Simulation summary

At the r2SCAN level, an fcc Cu bicrystal with Σ9 (221)[1-10] symmetric tilt grain boundaries (uniaxial tension normal to the boundary at 0 K, in-plane lattice fixed, 40-site bicrystal, narrowest width 2.5 Å, boundary spacing 12 Å) (remark: not checked against measurements; the boundary gave way in part first, so it may depend much on the loading steps) shows a change in the ideal tensile strength from the perfect crystal's (that being pulled the same way in its smallest cell) of -39.7 %.
At the PBEsol ΔSCF on r2SCAN+rVV10 geometries level, a C atom (bonded to 3 H and N; one of 8 alike) of intact adsorbed Hf(NMe2)4 on (2×2)-O_fcc/Ir(111) at θ_O = 0.25 (surface concentration Γ = 0.98 nm⁻²) (remark: not checked against measurements) shows a core-level C 1s binding-energy shift (relative to C bonded to 3 H and N in gaseous Hf(NMe2)4, a mean over 8 such atoms, after adding the adsorbate-free surface's work function) of -0.74 eV.